First-principles data

## potassium nonahydridorhenate (P-62m), valence-band holes
r2SCAN + SOC results
remark: The holes are so heavy that they may hop rather than move in bands, which the calculation assumes
Seebeck coefficient at 300 K (doping 1e+18 per cm³): 721 μV/K
Seebeck coefficient at 300 K (doping 1e+19 per cm³): 522 μV/K
Seebeck coefficient at 300 K (doping 1e+20 per cm³): 324 μV/K
Seebeck coefficient at 300 K (doping 1e+21 per cm³): 126 μV/K

## GeB4O7 (Pmn21)
DFT (r2SCAN) results
electronic permittivity: 3.52
ionic permittivity: 7.04
refractive index: 1.88
birefringence: 0.046
reflectance below the gap: 0.093
electronic polarisability: 10.8 Å³ per formula unit

## W3Se4S2 (P-6m2)
r2SCAN+rVV10 results
volume: 20.4 Å³ per atom

## CdAg2SiTe3S (Cm)
r2SCAN and r2SCAN+rVV10 results
remark: signs depend on the cell's orientation
ions' part of the Pockels coefficient (r42): -0.67 pm/V
ions' part of the Pockels coefficient (r11): 0.59 pm/V
ions' part of the Pockels coefficient (r23): -0.37 pm/V
ions' part of the Pockels coefficient (r13): 1.06 pm/V
ions' part of the Pockels coefficient (r51): 0.78 pm/V
ions' part of the Pockels coefficient (r31): 0.34 pm/V